DFT results

| crystal | symmetry | case | functional | calculated E_gap [eV] |
|---|---|---|---|---|
| GeIBr2 | C2/m, monoclinic | pressurized to 1 GPa | evGW0@r²SCAN | 4.61 |